RPBE//rev-vdW-DF2 predicts that Mo(CH3NCH2)/Mo(111) (remark: the same calculation in rev-vdW-DF2 missed its lab check) has an E_f (vs. Mo(s), CH4(g), NH3(g), H2(g)) of 2.17 eV.